{"formula": "tetragonal Sm2O2Te (103)/tetragonal Bi2O2Se (103)", "xc": "r2SCAN+rVV10 with HSE06 band edges", "remark": "4f levels left out", "conduction band offset (film relative to the substrate) [eV]": 1.97}
{"formula": "β-LuAlB4", "xc": "r²SCAN", "daylight transmittance of a 10 nm film [%]": 35}
{"formula": "Sr2Bi2O2S3", "sg": "C2/m", "case": "Eu on Bi's site, in the growth that favours it most", "xc": "r2SCAN with HSE06 band edges", "energy of defect formation with the Fermi level at the gap centre [eV]": 0.71}
{"formula": "Tl2Sn2S3", "sg": "C2/c", "xc": "r2SCAN+rVV10 and r2SCAN", "polaron mass for holes [m_0]": 1.4}
{"formula": "LaMg2Au2Sn2", "sg": "No. 166", "case": "197Au Mössbauer parameters", "xc": "r²SCAN", "quadrupole splitting (QS) at the Au site [mm/s]": 0.41, "gold electric field gradient (V_zz) [×10²¹ V/m²]": 3.85, "η_Q(Au)": 0.00}
{"formula": "BaIrSb", "sg": "No. 198", "case": "193Ir Mössbauer parameters", "xc": "r2SCAN+rVV10", "quadrupole splitting (QS) at the Ir site [mm/s]": 3.78, "iridium electric field gradient (V_zz) [×10²¹ V/m²]": 24.5, "η_Q(Ir)": 0.00}
{"formula": "Cu2HgSiS4", "sg": "No. 121", "xc": "r²SCAN", "mercury electric field gradient (V_zz) [×10²¹ V/m²]": 16.5, "η_Q(Hg)": 0.00}
{"formula": "MoRhPt2", "sg": "No. 25", "xc": "r²SCAN", "η_Q(Mo)": 0.64, "η_Q(Rh)": 0.42}
{"formula": "Li7NbO6", "sg": "No. 146", "case": "substitutional vanadium impurity at the lithium site, Wyckoff position 9b at (0.01, 0.39, 0.46)", "xc": "r2SCAN with HSE06 band edges", "remark": "The perfect crystal gains by a distortion that a defect or a carrier set off in another calculation, so it is probably unstable at 0 K, and these numbers are for the undistorted form", "donor level (+/0) below E_c [eV]": 1.08, "acceptor level (0/−) below E_c [eV]": 0.34}
{"formula": "LiTaO3 (11−20) (lithium niobate type) covered by Au (001)", "xc": "r2SCAN+rVV10", "remark": "this method failed a lab check: a work of adhesion's change between two substrates", "interface separation energy [J/m2]": 0.54, "min(W_sep, 2γ_metal) [J/m2]": 0.54, "Young–Dupré contact angle [degrees]": 129}
{"formula": "Rb2PdF6", "sg": "No. 225", "case": "rubidium interstitial (Rb_i), under the most favorable growth conditions for the defect", "xc": "r2SCAN with HSE06 band edges", "remark": "further charges may be stable", "defect formation energy at the valence band maximum (q = +1) [eV]": -2.33, "defect formation energy at the valence band maximum (q = 0) [eV]": 0.11}
{"formula": "Os2OBr8", "sg": "No. 12", "xc": "r2SCAN+rVV10", "osmium electric field gradient (V_zz) [×10²¹ V/m²]": 15.8, "η_Q(Os)": 0.83, "Os quadrupolar coupling constant C_Q (absolute value) [MHz]": 328, "highest pure quadrupole resonance frequency of osmium [MHz]": 182}